DFT results

* Cs₂PrErSe₄ (cesium praseodymium erbium selenide) [P2/m]: r²SCAN+rVV10 shifted to the HSE06 gap RI (λ = 589 nm, ⊥ ab plane) 2.37, RI at 589 nm (along b) 2.49, refractive index along the a axis at 589 nm 2.49